- the reaction CH3C(CH)NCHCHN* → CH3C(C)NCHCHN* + H* on Al/Ni-terminated NiAl(110): RPBE//rev-vdW-DF2 activation energy from the adsorbed reactant 1.06 eV
- amorphous InGaZnO₄ generated with a cooling rate of 3 K/ps, O atom (bonded to 2 Ga and 1 Zn at 1.83 to 2.00 Å), defect-free, quenched sample 1: LAK on r2SCAN geometries (remark: such values missed their lab check; a learned potential made the glass) C_Q (e²qQ/h) of ¹⁷O 4.85 MHz